crystal; case; theory; remark; result
bare m-ZrO2(001) surface; ordered monolayer of the amine C4H11N (R-NH2 → RNH2*, R = butyl), molecular coverage 2.48 nm⁻², 2 per periodic cell; rev-vdW-DF2; "not checked against measurements; the surface may rebuild to a lower form; includes a rearrangement of the surface"; "grafting energy per molecule from the vapour onto the ungrafted surface (favourable when negative) -1.86 eV; monolayer formation energy per unit area from the uncoated surface and the gas (negative if favourable) -4.6 eV/nm²"
bare rutile TiO2(110); ordered monolayer of the carboxylic acid C12H22O2 (R-COOH → RCOO* + H*, R = undec-10-enyl, H* on a surface anion), 3.49 molecules per nm², 2 per cell; BEEF-vdW on rev-vdW-DF2 geometries; "not checked against measurements; sensitive to the slab's thickness; protons moved, so the layer isn't quite the equation's product"; grafting energy per molecule from the vapour onto the ungrafted surface (favourable when negative) -1.84 eV
bare Pt(111); ordered monolayer of the carboxylic acid C8H8O2 (R-COOH → RCOO* + ½ H2, R = benzyl), 3.75 molecules per nm², 1 per cell; r2SCAN+rVV10 on rev-vdW-DF2 geometries; not checked against measurements; "grafting energy per molecule from the vapour onto the ungrafted surface (favourable when negative) -1.06 eV; bare-substrate work function 5.85 eV"